Calculated properties

| formula | space group | case | method | result |
|---|---|---|---|---|
| tetragonal SnSi2 | I4_1/amd, no. 141 | +0.8% biaxial strain in the (110) plane | r2SCAN | energy difference ΔE with respect to the unstrained lattice 1.272 meV atom⁻¹; ⟨σ_∥⟩ (tension positive) 1.026 GPa |
| tetragonal TaP | I4_1md, no. 109 | -1.2% uniaxial strain along [001] | revTPSS | atomic volume 15.4 A^3/atom |